Computed values

Calculations on an isolated sheet of ordered InSe0.5S0.5 (two layers, parallel, Se over S) with PBE+D3(BJ) (remark: doubtful) yield a valence band maximum below the vacuum level of 6.17 eV.
Calculations on an isolated sheet of Bi2SeTe2 (two layers, parallel, Te over Bi) with PBE+D3(BJ) yield a valence band maximum below the vacuum level of 5.10 eV.
Calculations on a sheet of Ge2Sb2S5 with rev-vdW-DF2 yield a valence band maximum below the vacuum level of 5.74 eV.
Calculations on an isolated sheet of hafnium diselenide (HfSe2) (two layers, turned 180°, Se over Hf) with PBE+D3(BJ) yield a valence band maximum below the vacuum level of 6.08 eV.
Calculations on an isolated sheet of calcium chloride (CaCl2) (two layers, parallel, Cl over a deeper Cl) with PBE+D3(BJ) yield a valence band maximum below the vacuum level of 8.04 eV.
With HSE06@PBE, we obtain for an isolated sheet of ordered GaTe0.5Se0.5 (remark: doubtful) a valence band maximum below the vacuum level of 5.81 eV.
Calculations on an isolated sheet of tungsten dioxide (WO2) (two layers, parallel, O over a hollow) with LDA yield a valence band maximum below the vacuum level of 6.51 eV.
Calculations on an isolated sheet of tin disulfide (SnS2) (two layers, parallel, S over S) with PBE+D3(BJ) yield a valence band maximum below the vacuum level of 6.74 eV.
Calculations on an isolated sheet of SeTeW (two layers, turned 180°, Te over Se) with HSE06 (remark: doubtful) yield a valence band maximum below the vacuum level of 5.66 eV.
Calculations on an isolated sheet of gallium(II) sulfide (GaS) (two layers, turned 180°, S over Ga) with MS2 yield a valence band maximum below the vacuum level of 6.18 eV.
With LDA, we obtain for a sheet of BiSbSe2Te a valence band maximum below the vacuum level of 5.70 eV.
Calculations on a sheet of PtSSe (two layers, turned 180°, Se over S) with LDA (remark: doubtful) yield a valence band maximum below the vacuum level of 6.40 eV.
Calculations on an isolated sheet of indium monotelluride (InTe) with r2SCAN yield a valence band maximum below the vacuum level of 5.66 eV.
Calculations on an isolated sheet of tin diselenide (SnSe2) (two layers, parallel, Se over Se) with r2SCAN yield a valence band maximum below the vacuum level of 6.31 eV.
Calculations on a sheet of Bi2Te2S (two layers, parallel, Te over Te) with PBE+D3(BJ) yield a valence band maximum below the vacuum level of 5.18 eV.
With PBE+D3(BJ), we obtain for a sheet of InSe a valence band maximum below the vacuum level of 6.00 eV.
With vdW-DF, we obtain for an isolated sheet of molybdenum diselenide (MoSe2) (two layers, turned 180°, Se over Mo) a valence band maximum below the vacuum level of 5.28 eV.
With PBE+D3(BJ), we obtain for a sheet of Bi2SSe2 (two layers, parallel, Se over S) a valence band maximum below the vacuum level of 5.60 eV.
Calculations on an isolated sheet of ordered In0.5Ga0.5S0.5Se0.5 (two layers, parallel, Se over a hollow) with r2SCAN (remark: doubtful) yield a valence band maximum below the vacuum level of 6.46 eV.
With rSCAN, we obtain for a sheet of Bi2Te3 a valence band maximum below the vacuum level of 5.62 eV.
Calculations on an isolated sheet of SSeW with HSE06 (remark: doubtful) yield a valence band maximum below the vacuum level of 5.42 eV.
With HSE06, we obtain for an isolated sheet of tungsten disulfide (WS2) (two layers, turned 180°, S over S) a valence band maximum below the vacuum level of 6.06 eV.
With r²SCAN+D3(BJ), we obtain for a sheet of InGaSe2 (two layers, turned 180°, Se over In) (remark: doubtful) a valence band maximum below the vacuum level of 6.07 eV.
With PBE+D3(BJ), we obtain for an isolated sheet of BiSbTe3 (two layers, parallel, Te over Te) a valence band maximum below the vacuum level of 4.86 eV.